First-principles data

| crystal | system | functional | remark | result |
|---|---|---|---|---|
| anatase TiO2 with 1 In for Ti and 1 V for Ti in 16 formula units | lowest arrangement found, stress-free, space group P1, the ideal anatase cell's axes a ≤ b, single domain at 0 K and fixed strain | DFT (LDA) | the same calculation in r2SCAN+rVV10 missed its lab check; the cell is polar, so this may be a frozen ferroelectric's response | mean static permittivity 48.0; static permittivity along a 69.8; static permittivity along b 44.9; static permittivity along c 29.2 |
| polar orthorhombic (Pca21) Hf0.25Zr0.75O2 with Y on 6.25% of the cation sites and compensating vacancies on 1.56% of the O sites | stress-free, one quasi-random Zr23Hf7Y2O63 cell | DFT-PBEsol | - | mean static permittivity (at fixed strain) 25.4; static permittivity along the long axis a (at fixed strain) 21.9; static permittivity along b (at fixed strain) 27.1; static permittivity along the polar axis c (at fixed strain) 27.2 |
| monoclinic (P21/c) ZrO2 with Se on 3.12% of the anion sites | stress-free, Zr32O62Se2 cell | DFT-r2SCAN | - | mean static permittivity (at fixed strain) 22.3; lowest principal static permittivity (at fixed strain) 18.2; middle principal static permittivity (at fixed strain) 22.9; highest principal static permittivity (at fixed strain) 26.0 |
| SrZrO3 (perovskite, 8 f.u.) with La-for-Sr substitution (×2) and Sr vacancy (×1) | most stable configuration found, fully relaxed, Pm symmetry, pseudocubic a ≤ b ≤ c, clamped single-domain values at 0 K | DFT (LDA) | the same calculation in r2SCAN+rVV10 missed its lab check; the cell is polar, so this may be a frozen ferroelectric's response | mean static permittivity 31.6; static permittivity along a 35.0; static permittivity along b 33.1; static permittivity along c 26.8 |